Calculations on the (Mg_Si + S_O) complex in alpha-quartz silica (charge +1, spin 1/2, about C1 symmetry) with PBEsol on HSE06 geometries (remark: this charge is never the stable one) yield a net spin on all the Mg atoms of 0.00 electrons, a net spin on all the O atoms of 0.37 electrons, a net spin on all the S atoms of 0.61 electrons and a net spin on all the Si atoms of 0.02 electrons.
Calculations on the (Mg_Si + Si_N) complex in beta-silicon nitride (charge -2, spin 1/2, on the N site with 3 Si at a mean 1.74 Å, about Cs symmetry) with DFT-HSE06 yield a net spin on all the Mg atoms of 0.11 electrons, a net spin on all the N atoms of 0.28 electrons and a net spin on all the Si atoms of 0.61 electrons.